scalar-relativistic r²SCAN predicts that an isolated neutral N–Xe atom pair (most stable electronic state found, plus sign indicates excess positive charge on the Xe side) has an electric dipole moment μ(r = 3 Å) of 0.25 D and an electric dipole moment μ(r = 3.25 Å) of 0.13 D.
ωB97M-V without VV10//ωB97X-D3(BJ) predicts that gaseous Mg(SMe)2 (name: bis(methanethiolato)magnesium) has a permanent dipole moment (PDM) of 1.48 D.
scalar-relativistic r²SCAN gives an isolated neutral Ne–W atom pair (most stable electronic state found, plus sign indicates excess positive charge on the W side) an electric dipole moment μ(r = 2 Å) of -3.09 D, an electric dipole moment μ(r = 2.2 Å) of -2.16 D, an electric dipole moment μ(r = 2.4 Å) of -1.49 D, an electric dipole moment μ(r = 2.6 Å) of -1.01 D, an electric dipole moment μ(r = 2.8 Å) of -0.67 D and an electric dipole moment μ(r = 3 Å) of -0.43 D.
ωB97M-V without VV10//ωB97X-D3(BJ) gives gaseous VOBr3 (name: tribromooxovanadium) a permanent dipole moment (PDM) of 0.61 D.
ωB97M-V without VV10//ωB97X-D3(BJ) predicts that gaseous MoCp(OH)2 (name: (cyclopentadienyl)dihydroxomolybdenum) (remark: a ground state's spin is unsure) has a permanent dipole moment (PDM) of 2.69 D.
PBE0-D3(BJ) gives gaseous [BH2(OEt)]2 a dipole moment of the molecule, μ of 0.03 D, an E$_{HOMO}$ of -7.42 eV, a calculated E$_{gap}$ (HOMO-LUMO) of 7.32 eV, a zero-point vibrational correction of 499.0 kJ mol⁻¹, a standard molar entropy at 298 K of 401 J/(mol K) and a harmonic vibrational frequency of the most intense IR band of 2571 cm-1.
PBE0-D3(BJ) predicts that gaseous Mg(triaz)2 (triaz: 1,3-diisopropyltriazenido) has a dipole moment of the molecule, μ of 0.00 D, an E$_{HOMO}$ of -6.01 eV, a calculated E$_{gap}$ (HOMO-LUMO) of 5.53 eV, a zero-point vibrational correction of 1072.3 kJ mol⁻¹, a standard molar entropy at 298 K of 692 J/(mol K) and a harmonic vibrational frequency of the most intense IR band of 1424 cm-1.
PBE0-D3(BJ) gives gaseous GaEt3(thf) (thf: tetrahydrofuran) a dipole moment of the molecule, μ of 4.46 D, an E$_{HOMO}$ of -6.19 eV, a calculated E$_{gap}$ (HOMO-LUMO) of 5.79 eV, a zero-point vibrational correction of 821.5 kJ mol⁻¹, a standard molar entropy at 298 K of 571 J/(mol K) and a harmonic vibrational frequency of the most intense IR band of 3019 cm-1.
PBE0-D3(BJ) gives gaseous Nb(CH3)3Cl2 a static dipole moment of 0.04 D, an E$_{HOMO}$ of -8.29 eV, a calculated ΔE$_{HOMO}$-LUMO of 5.45 eV, a vibrational energy at 0 K of 283.8 kJ mol⁻¹ and a standard molar entropy at 298 K of 427 J/(mol K).
ωB97M-V without VV10//ωB97X-D3(BJ) predicts that gaseous OsO4 (name: osmium tetroxide) has a permanent dipole moment (PDM) of 0.00 D and an α$_{iso}$ (static, electronic) of 7.20 Å³.
ωB97M-V without VV10//ωB97X-D3(BJ) predicts that gaseous 1-C6H12 (name: 1-hexene) has a permanent dipole moment (PDM) of 0.33 D and an α$_{iso}$ (static, electronic) of 11.6 Å³.
ωB97M-V without VV10//ωB97X-D3(BJ) gives gaseous RuEt(CO) (name: carbonyl(ethyl)ruthenium) a permanent dipole moment (PDM) of 3.65 D.
scalar-relativistic r²SCAN predicts that an isolated neutral Cr–Au atom pair (most stable electronic state found, plus sign indicates excess positive charge on the Au side) has an electric dipole moment μ(r = 0.3 Å) of -1.02 D, an electric dipole moment μ(r = 0.35 Å) of 0.65 D, an electric dipole moment μ(r = 0.4 Å) of 1.79 D, an electric dipole moment μ(r = 0.45 Å) of 2.36 D, an electric dipole moment μ(r = 0.5 Å) of 2.79 D and an electric dipole moment μ(r = 0.6 Å) of -2.54 D.
scalar-relativistic r²SCAN gives an isolated neutral Pd–Re atom pair (most stable electronic state found, plus sign indicates excess positive charge on the Re side) an electric dipole moment μ(r = 0.4 Å) of -1.46 D, an electric dipole moment μ(r = 0.45 Å) of 0.78 D, an electric dipole moment μ(r = 0.5 Å) of 0.76 D, an electric dipole moment μ(r = 0.6 Å) of 0.21 D, an electric dipole moment μ(r = 0.7 Å) of -0.51 D and an electric dipole moment μ(r = 0.8 Å) of 1.69 D.
PBE0-D3(BJ) gives gaseous Fe(mmp)2 (mmp: 1-methoxy-2-methyl-2-propoxo) a dipole moment of the molecule, μ of 0.01 D, an E$_{HOMO}$ of -5.43 eV, a calculated E$_{gap}$ (HOMO-LUMO) of 5.06 eV, a zero-point vibrational correction of 834.0 kJ mol⁻¹, a standard molar entropy at 298 K of 603 J/(mol K) and a harmonic vibrational frequency of the most intense IR band of 1007 cm-1.
scalar-relativistic r²SCAN gives an isolated neutral H–Kr atom pair (most stable electronic state found, plus sign indicates excess positive charge on the Kr side) an electric dipole moment μ(r = 0.25 Å) of 1.10 D, an electric dipole moment μ(r = 0.3 Å) of 1.22 D, an electric dipole moment μ(r = 0.35 Å) of 1.44 D, an electric dipole moment μ(r = 0.4 Å) of 1.74 D, an electric dipole moment μ(r = 0.45 Å) of 2.09 D and an electric dipole moment μ(r = 0.5 Å) of 2.40 D.